DFT results

Zn2HgSe3 (P1)
functional: LDA
remark: doubtful: it includes the strain energy of another functional's geometry
energy of mixing from HgSe and ZnSe in the P3221 structure: 14.15 meV/atom